a-InGaZnO4 (cooling rate 3 K/ps), Ga atom (with a share of the trapped electrons; neighbours O at 1.89, 1.91 and 1.95 Å; nearest metal Ga at 2.57 Å; 1.49 Å from the defect) at an O vacancy (charge 0; the missing O was bonded to 1 In and 2 Ga; nearest metals Ga at 1.5 Å, Ga at 1.7 Å, In at 2.4 Å, In at 3.2 Å and Ga at 3.6 Å); LAK ΔSCF on r²SCAN geometries (remark: not checked against measurements; a learned potential made the glass); ΔBE(Ga 2p) relative to the Ga mean in the defect-free film: 0.11 eV